SnLa$_{2}$CaO$_{6}$ (space group R$\bar{3}$) by HSE -> calculated minimum direct band gap 6.11 eV, calculated band gap with SOC 5.79 eV, calculated E$_{g}$^dir (with SOC) 6.11 eV
Mg3PN (space group P21/m) by HSE -> calculated minimum direct band gap 2.34 eV, calculated band gap with SOC 2.33 eV